Calculations on InNb2Ta (P2/m) (1/1 SL) with LDA (remark: doubtful: it includes the strain energy of another functional's geometry) yield a ΔHf of 0.24 eV/atom. Calculations on BaH2Mg2P2Sr (P3m1) (1/1 SL) with r²SCAN yield an electron effective mass m* of 0.44 m₀.